Computed values

near-surface diffusion of atomic N into the Ru(10-11) slab, nitrogen coverage 1.5 nm⁻², from the most favorable site on the surface to the most favorable one at most 2.15 Å beneath it
functional: r²SCAN+rVV10 on rescaled rev-vdW-DF2 geometries
remark: the same calculation in rev-vdW-DF2 missed its lab check
overall activation barrier Ea (not ZPE-corrected): 2.36 eV